harmonic transition-state theory on RPBE//rev-vdW-DF2 gives Ru(chd)(CO)$_{3}$* -> Ru(CO)$_{3}$* + chd* on ruthenium(0001) (chd: 1,3-cyclohexadiene) (remark: a ligand is bound by another atom than usual; only an estimate, as no saddle converged) a log10(k$_{rev}$/s⁻¹) at 300 °C, per site at unit coverages of -7.7.